## tetragonal Pd4Fe (space group #87)
r²SCAN results
remark: metallic, and in good metals electrons carry most of the heat
bulk-to-shear modulus ratio: 3.40
longitudinal wave velocity: 4.83 km s⁻¹
sound velocity v_T (shear mode): 2.22 km s⁻¹
mean sound speed: 2.50 km s⁻¹
θ_D: 305 K
κ_ph,min: 0.87 W m⁻¹ K⁻¹